First-principles data

DD-PBE0 on HSE06 geometries run on α-gallium(III) nitride, (Mn_Ga–Sc_Ga) defect complex, charge +1, spin 3/2, about Cs symmetry, nucleus: Ga with 4 N at 1.93 to 2.01 Å, 3.2 Å from the atom with the most spin, mean of 2 alike (remark: the isotropic part lacks core polarization) finished: isotropic ⁶⁹Ga hyperfine coupling a = 19.7 MHz, axial ⁶⁹Ga hyperfine coupling b (A∥ = a + 2b) = 1.01 MHz